Simulation summary

| crystal | space group | functional | mean distance from Ca to its 8 nearest neighbours [Å] |
|---|---|---|---|
| Ca2AuAsO6 | C2/m, monoclinic | DFT-HSE06 | 2.532 |
| Ca3MgLa2Pt4 | C222 | DFT-r2SCAN | 2.991 |
| CaMg3La2Pt4 | C222, orthorhombic | DFT-r2SCAN | 2.896 |
| BaCaMg4Bi4 | Cmmm | DFT-HSE06 | 3.722 |